Calculated properties

When a sheet of In4TeSeS2 is calculated with r2SCAN+D4 (remark: doubtful), the IP is 5.89 eV.
When a nanosheet of SnSe₂ (in-plane uniaxial ε = +1.2%, ⊥ shortest lattice translation) is calculated with WC, the IP is 5.98 eV.
We ran DFT (r2SCAN) on a nanosheet of MoSTe (remark: doubtful) and found that its IP is 4.51 eV.
We ran hybrid DFT (HSE06) on a nanosheet of SnGeSb₄Te₈ (in-plane uniaxial ε = -0.8%, ⊥ shortest lattice translation) (remark: doubtful) and found that its IP is 5.30 eV.
We ran PBE+D3 on a nanosheet of Bi₃SbS₃Te₃ (in-plane ε_xx = ε_yy = +2%) (remark: doubtful) and found that its IP is 5.62 eV.
When a sheet of Bi2OS2 is calculated with PBE+D3(BJ), the IP is 5.17 eV.
When a nanosheet of CoCl₂ (uniaxial Δa/a_0 = -0.75%, with a the shortest lattice vector) is calculated with HSE03, the IP is 7.61 eV.
When a sheet of TiSSe is calculated with DFT (PBEsol) (remark: doubtful), the IP is 6.22 eV.
When a nanosheet of Bi₂Se₂Te is calculated with hybrid DFT (HSE06), the IP is 6.27 eV.
When a nanosheet of GeSc₂Te₄ is calculated with DFT (PBEsol), the IP is 5.30 eV.
We ran DFT (PBEsol) on a nanosheet of GaInTe₂ (remark: doubtful) and found that its IP is 5.37 eV.
We ran WC on a nanosheet of PtZrS₂Se₂ (ε = +4.5% along the shortest lattice translation, zero transverse strain) (remark: doubtful) and found that its IP is 5.96 eV.
When a nanosheet of PdTe₂ is calculated with WC, the IP is 5.19 eV.
We ran revPBE on a sheet of Sb2SeTe2 (+0.5% biaxial strain in its plane) (remark: doubtful) and found that its IP is 4.98 eV.
We ran DFT (LDA) on a nanosheet of SnSiS₂Se₂ (remark: doubtful) and found that its IP is 6.24 eV.
We ran DFT (PBEsol) on a nanosheet of WSSe (remark: doubtful) and found that its IP is 5.81 eV.
When a nanosheet of BiSbSeTe₂ (in-plane uniaxial ε = +0.8%, ⊥ shortest lattice translation) is calculated with DFT (PBE) (remark: doubtful: the k-points may have missed a band edge, or a crossing of bands), the IP is 5.32 eV.
When a sheet of ScSbSeTe2 (+1% biaxial strain in its plane) is calculated with DFT (PBEsol) (remark: doubtful), the IP is 5.14 eV.
When a nanosheet of As₂S₃ is calculated with HSE06@PBE, the IP is 6.01 eV.
We ran HSE06+D3(BJ) on a nanosheet of Pb₂Sn₂P₂IBr (remark: doubtful) and found that its IP is 5.36 eV.
When a sheet of MoSeTe is calculated with HSE06@PBE (remark: doubtful), the IP is 5.56 eV.
We ran PW91 on a nanosheet of Sn₂TiS₆ and found that its IP is 6.35 eV.
We ran DFT (LDA) on a nanosheet of Hf₃Se₅Te (ε = +1.6% along the shortest lattice translation, zero transverse strain) and found that its IP is 5.57 eV.
When a sheet of MnBi2S4 is calculated with DFT (PBE), the IP is 5.65 eV.